Calculated properties

With GGA-PBEsol, we obtain for a sheet of HgGeCl6 a formation energy of -0.78 eV/atom.

Calculations on L12 Fe3Pt (111) in Pm-3m (6.4 Å thick film) with GGA-PBEsol yield a net spin moment of 2.21 μB per atom.

With GGA-PBEsol, we obtain for a (010)-cut slab of lead telluride (PbTe) (thickness ≈ 8 Å) an EA of 4.20 eV.

Calculations on a neutral vacancy on the Ti sublattice (site 1 of 2) in trigonal barium strontium titanium oxide (BaSr2Ti3O9) in P-3m1 (30-atom cell, μ_i = μ_i(pure element)) with LDA (remark: doubtful: it includes the strain energy of another functional's geometry) yield a formation enthalpy of 15.91 eV.

Calculations on a (0001)-cut slab of tantalum germanide (TaGe2) (roughly 11 Å in thickness, outermost Ge sites occupied by Si) with GGA-PBEsol yield a work function of 4.39 eV.

With GGA-PBE, we obtain for a neutral Al-on-Cd antisite in hexagonal titanium cadmium aluminum carbide (Ti4CdAlC2) in P-6m2 (32-atom cell, μ_i = μ_i(pure element)) (remark: doubtful: it includes the strain energy of another functional's geometry) a formation enthalpy of -0.47 eV.

With rVV10, we obtain for a substitutional Au impurity at the Pt site (site 1 of 2) in orthorhombic W-Mo-Pt compound WMoPt2 in Pmm2 (25% Au substitution) a mean density of states in a window of roughly ±0.4 eV centred on E_F of 0.655 states/eV per atom.

With r²SCAN, we obtain for a neutral vacancy on the Hf sublattice (4-fold site) in tetragonal Hf2SnSiO8 in I-4m2 (48-atom cell, μ_i = μ_i(pure element)) (remark: doubtful: it includes the strain energy of another functional's geometry) a formation enthalpy of 18.38 eV.